Computed values

[r2SCAN] Ni2Zn2Ta2O9 (P-3c1): largest single-site spin moment (m_max) = 1.690 μB
[SevenNet-0+D3(BJ) (machine-learned potential)] BaZrO2I2 (P4mm): Hill-averaged shear modulus GH = 19.48 GPa, Young's modulus E in the Hill approximation = 49.29 GPa, stiffness matrix element C11 = 115.0 GPa, stiffness matrix element C12 = 32.95 GPa, stiffness matrix element C13 = 15.36 GPa, stiffness matrix element C33 = 29.69 GPa
[SCAN] tetragonal ordered Ga0.4Al0.6P (I-4m2), P = 1.5 GPa: volume per atom = 20 Å3/atom
[PBE] hexagonal Cu1 P1 Rh1 (P-62m): crystal density = 8.444 g/cm³, mean nearest-neighbour (NN) spacing = 2.340 Å, a-axis length = 6.173 Å, lattice parameter c = 3.529 Å, average nearest-neighbor distance at the 11-coordinate Rh site = 2.672 Å
[PBE+D3(BJ)] hexagonal Br2 In1 P2 V1 (P-6m2), +0.5% biaxial strain parallel to (0001): near-Fermi-level density of states (DOS, window half-width ≈ 0.2 eV) = 0.585 states/eV per atom, elastic strain energy = 0.383 meV atom⁻¹, mean in-plane normal stress in the tension-positive convention = 0.612 GPa
[GFN1-xTB (tight binding)] monoclinic Ge1 N8 Pb1 Si4 (Pm): electron band mass = 1.56 mₑ
[PBEsol] tetragonal ordered Hf0.75Zr0.25O2 (P-4m2) (remark: doubtful): total (electronic + ionic) dielectric constant = 60
[PET-OMAD-S (machine-learned potential)] trigonal Ga1 Nb1 Te2 (P-3m1): lowest ω_opt(Γ) (< 0 if imaginary) = 56.74 cm-1
[SevenNet-l3i5+D3(BJ) (machine-learned potential)] monoclinic Br4 Cu1 Ga1 (C2/m): volume per atom = 25 Å3/atom
[PBE] hexagonal Mo1 Pb2 (P6_222): crystal density = 12.46 g/cm³, mean nearest-neighbour (NN) spacing = 3.000 Å, a-axis length = 5.547 Å, lattice parameter c = 7.659 Å, average nearest-neighbor distance at the 10-coordinate Pb site = 3.130 Å
[LDA] In6 S1 Se5, isolated sheet, +2.4% in-plane biaxial strain: electron affinity = 4.9 eV
[AM05] cubic Ga12 Th1 (Fm-3m): E_f = 0.1 eV atom⁻¹
[PBEsol] ZrTaCu2 (P4mm): near-Fermi-level density of states (DOS, window half-width ≈ 0.4 eV) = 0.884 states/eV per atom
[vdW-DF-cx] Cu3PO4F3 (R3): E_f = -1.4 eV atom⁻¹
[AM05] orthorhombic F4 Pb1 Zn1 (Cmc2_1): volume per atom = 14 Å3/atom
[r2SCAN] hexagonal B3 Ru2 (P6_3/mmc), +2% (10-10) biaxial strain, out-of-plane dimension fixed: near-Fermi-level density of states (DOS, window half-width ≈ 0.2 eV) = 0.212 states/eV per atom, elastic strain energy = 18.30 meV atom⁻¹, mean in-plane normal stress in the tension-positive convention = 15.01 GPa
[PBE] trigonal C2 Si1 Zr1 (P3m1) (remark: doubtful): electron band mass = 0.79 mₑ
[SevenNet-l3i5 (machine-learned potential)] rhombohedral Ag1 Al2 Cu2 (R3m): lowest ω_opt(Γ) (< 0 if imaginary) = 56.18 cm-1
[PBEsol] hexagonal Gd2 O3 (P6/mmm): net magnetic moment μ = 2.8 μB/atom
[PBE+D3(BJ)] rhombohedral Nb1 S1 Se1 (R3m): E_f = -1.0 eV atom⁻¹
[MACE-MPA-0 (machine-learned potential)] rhombohedral C1 Ca1 N1 Sb1 (R3m): E_f = -0.3 eV atom⁻¹
[PBEsol] trigonal Al1 As2 In2 Sb1 (P3m1), -1.6% biaxial strain parallel to (0001): lattice strain perpendicular to the (0001) planes = 0.972 %
[PBEsol] monoclinic ordered Sn0.2Si0.3Ge0.5 (C2): lowest ω_opt(Γ) (< 0 if imaginary) = 79.54 cm-1
[r2SCAN] rhombohedral ordered Cd0.5Zn0.5SnO3 (R3): volume per atom = 12 Å3/atom